DFT results

formula  symmetry  case  functional  V/N [A^3/atom]
C2GeSi3  P3m1, #156  at 15 GPa  GGA-PBEsol  11.9
LaYRu6Sn4  P6/mmm  -  BLYP  21.2
AlGaN2  Cm, #8  +1% biaxial strain in the (001) plane  SevenNet-l3i5+D3(BJ) (machine-learned potential)  11.1
CoCuAl2  P4/mmm  at 5 GPa  EAM (force field)  12.8